Computed values

formula & case & functional & (+2/+4) charge transition level above the VBM [eV] & (+2/+4) charge transition level below the CBM [eV] & (0/+2) charge transition level above the VBM [eV] & (0/+2) charge transition level below the CBM [eV] & (-2/0) charge transition level above the VBM [eV] & (-2/0) charge transition level below the CBM [eV] \\
\hline
m-hafnium(IV) oxide & Se atom occupying an O lattice site, Wyckoff position 4e, coordinated by 3 Hf and 1 O at an average distance of 2.19 Å & DD-RSH-CAM & 2.32 & 4.47 & 2.96 & 3.82 & 6.36 & 0.43 \\